Computed values

Crystal	Functional	Remark	ΔE vs. bulk β (C2/m) [meV per cation]
bulk α (corundum, R-3c) Ga2O3	r²SCAN on r²SCAN+rVV10 geometries	not checked against measurements	28.6